DFT results

HSE predicts that neutral Ga on the Zr site (Ga_Zr) (next to 3 Bi, 2 Ga and 10 Zr) in hexagonal Zr10Ga3Bi3 intermetallic (space group P-62m) (32-atom supercell) has a density of states within about 0.4 eV of the Fermi level of 0.491 states/eV per atom. MN15-L predicts that cubic HfZrV4 intermetallic (space group F-43m) has a density of states within about 0.4 eV of the Fermi level of 1.897 states/eV per atom. GGA-PBEsol gives a Fe-for-Al substitution (Fe_Al) in C38-type AlMnGe (1/8 substitution) a density of states within about 0.4 eV of the Fermi level of 0.531 states/eV per atom, a spin polarisation near the Fermi level of -19.71 %, a net spin moment of the cell of 16.4 μB and a largest spin moment on one atom of 2.160 μB. r²SCAN gives a neutral missing Y atom (V_Y) (next to 8 Ni and 6 Y) in tetragonal Y3Ni2Zn intermetallic (space group P4/mmm) (24-atom supercell) a density of states within about 0.4 eV of the Fermi level of 0.680 states/eV per atom. BEEF-vdW predicts that orthorhombic yttrium platinum selenide Y5PtSe4 (space group Fmmm) has a density of states within about 0.4 eV of the Fermi level of 0.567 states/eV per atom. r²SCAN predicts that Ru5Co7 (space group P-6m2) has a density of states within about 0.4 eV of the Fermi level of 0.983 states/eV per atom, a spin polarisation near the Fermi level of -27.52 % and a largest spin moment on one atom of 1.957 μB. HSE predicts that monoclinic TiMo2Al8 intermetallic (space group Cm) has a density of states within about 0.4 eV of the Fermi level of 0.296 states/eV per atom. GGA-PBEsol gives tetragonal NiSO (space group P4/nmm) a density of states within about 0.4 eV of the Fermi level of 0.833 states/eV per atom. LAK predicts that tetragonal magnesium lanthanum silicide Mg2LaSi2 (space group I4/mmm) has a density of states within about 0.4 eV of the Fermi level of 0.396 states/eV per atom. HSE gives a Ga-for-In substitution (Ga_In) (site 2 of 2) in tetragonal Ni15In4Sn intermetallic (space group P4/mmm) (25% Ga doping) a density of states within about 0.4 eV of the Fermi level of 0.280 states/eV per atom, a spin polarisation near the Fermi level of -2.37 %, a net spin moment of the cell of 7.222 μB and a largest spin moment on one atom of 0.659 μB. Experiment gives Mn4N (Pm-3m) an ordered moment of 3.85 μB (ε, for Mn, 77 K, corner site Mn I (0,0,0), neutron diffraction). rev-vdW-DF2 gives cubic manganese nitride Mn4N (space group Pm-3m) (remark: doubtful) a density of states within about 0.4 eV of the Fermi level of 0.969 states/eV per atom, a spin polarisation near the Fermi level of 43.20 % and a largest spin moment on one atom of 2.947 μB. GGA-PBEsol predicts that monoclinic tantalum niobium telluride Ta5NbTe8 (space group Pm) has a density of states within about 0.4 eV of the Fermi level of 0.394 states/eV per atom and an energy of mixing from Nb3Te4 and Ta3Te4 in the P63/m structure of -1.027 meV/atom. HISS predicts that tetragonal VPt4Ni3 intermetallic (space group I4/mmm) has a density of states within about 0.4 eV of the Fermi level of 0.241 states/eV per atom, a spin polarisation near the Fermi level of -16.66 % and a largest spin moment on one atom of 1.438 μB. r²SCAN gives the neutral B interstitial (B_i) in orthorhombic lanthanum rhodium germanide La2RhGe (space group Amm2) (24-atom supercell) a density of states within about 0.4 eV of the Fermi level of 0.674 states/eV per atom. vdW-DF-cx gives orthorhombic InB3N3P (space group Amm2) (remark: doubtful) a density of states within about 0.4 eV of the Fermi level of 0.194 states/eV per atom. HSE predicts that triclinic Pt4NiCuAl9 intermetallic (space group P1) has a density of states within about 0.4 eV of the Fermi level of 0.373 states/eV per atom. HSE gives a Ru-for-Rh substitution (Ru_Rh) (site 1 of 2) in monoclinic Rh3Ni2CuAl6 intermetallic (space group C2/m) (1/9 substitution) a density of states within about 0.4 eV of the Fermi level of 0.314 states/eV per atom. r²SCAN gives a B-for-C substitution (B_C) (next to 2 Sc and 4 Ta) in orthorhombic scandium tantalum carbide ScTaC2 (space group Pmmn) (25% B doping) a density of states within about 0.4 eV of the Fermi level of 0.264 states/eV per atom. SOGGA predicts that tetragonal Hf3TiPd2 intermetallic (space group P4mm) has a density of states within about 0.4 eV of the Fermi level of 0.725 states/eV per atom. MS-PBEl gives neutral Ti on the Ta site (Ti_Ta) in rhombohedral TiTa2NbMo4 intermetallic (space group R-3m) (32-atom supercell) a density of states within about 0.4 eV of the Fermi level of 1.038 states/eV per atom. r²SCAN gives a neutral missing As atom (V_As) (site 1 of 8) in monoclinic Al3InB4As8 (space group Cm) (48-atom supercell) a density of states within about 0.4 eV of the Fermi level of 0.090 states/eV per atom. optB86b-vdW predicts that a Si-for-In substitution (Si_In) (8-fold site) in monoclinic Ca3Zn8In3 intermetallic (space group C2/m) (1/6 substitution) has a density of states within about 0.4 eV of the Fermi level of 0.394 states/eV per atom. r²SCAN predicts that rhombohedral copper cobalt titanium sulfide Cu2CoTi3S8 (space group R-3m) has a density of states within about 0.4 eV of the Fermi level of 0.350 states/eV per atom, a spin polarisation near the Fermi level of 44.46 % and a largest spin moment on one atom of 0.702 μB. r2SCAN+SOC gives neutral Ta on the W site (Ta_W) in hexagonal tantalum tungsten nitride Ta3W2N5 (space group P-6m2) (40-atom supercell) (remark: doubtful: the cell isn't fully relaxed) a density of states within about 0.4 eV of the Fermi level of 0.310 states/eV per atom. HSEsol predicts that a C-for-N substitution (C_N) (site 4 of 6) in trigonal hafnium tantalum niobium nitride Hf3Ta2NbN6 (space group P3m1) (1/24 substitution) has a density of states within about 0.4 eV of the Fermi level of 0.205 states/eV per atom. optPBE-vdW predicts that tetragonal hafnium iridium arsenide Hf4IrAs (space group P4/mcc) has a density of states within about 0.4 eV of the Fermi level of 0.845 states/eV per atom. HSE12s gives a neutral missing Ti atom (V_Ti) (site 1 of 3) in hexagonal titanium tantalum aluminum carbide Ti6TaAlC4 (space group P-6m2) (48-atom supercell) a density of states within about 0.4 eV of the Fermi level of 0.398 states/eV per atom. LDA gives orthorhombic zirconium tungsten molybdenum sulfide Zr2WMoS8 (space group Pmm2) a density of states within about 0.4 eV of the Fermi level of 0.582 states/eV per atom. r2SCAN+rVV10 predicts that trigonal Y3Rh2NiIn3 intermetallic (space group P31m) has a density of states within about 0.4 eV of the Fermi level of 0.611 states/eV per atom. r²SCAN gives a Fe-for-Mn substitution (Fe_Mn) in hexagonal HfMnPd6 intermetallic (space group P63/mmc) (1/4 substitution) a density of states within about 0.4 eV of the Fermi level of 0.616 states/eV per atom, a spin polarisation near the Fermi level of 2.65 %, a net spin moment of the cell of 16.22 μB and a largest spin moment on one atom of 4.294 μB. rev-vdW-DF2 gives trigonal Al4N2PAs (space group P3m1) a density of states within about 0.4 eV of the Fermi level of 0.049 states/eV per atom. BEEF-vdW predicts that rhombohedral zirconium indium telluride Zr4InTe8 (space group R-3m) has a density of states within about 0.4 eV of the Fermi level of 0.436 states/eV per atom.